{"compound": "Co₃Ni₃Cd₂N₂", "space_group": "Pmmm, no. 47", "method": "GGA-PBE", "density of electronic states g(E) within roughly 0.2 eV on either side of the Fermi level [states/eV per atom]": 0.831, "spin polarisation near the Fermi level [%]": -46.97, "maximum local spin moment [μ_B]": 1.039}
{"compound": "CuO", "space_group": "P42/mmc", "system": "-1.5% biaxial strain in the (001) plane", "method": "MACE-MPA-0 (machine-learned potential)", "E(ε) − E(0) [meV/atom]": 2.744, "average in-plane stress (tensile positive) [GPa]": -2.653}
{"compound": "LuSbAs", "space_group": "C2, no. 5", "system": "+1.5% uniaxial strain along [010]", "method": "PET-OMat-S (machine-learned potential)", "volume [Å3/atom]": 24.3}
{"compound": "BaTaO3", "space_group": "Pm-3m", "system": "-2% biaxial strain in the (111) plane", "method": "GGA-PBEsol", "volume [Å3/atom]": 13.3}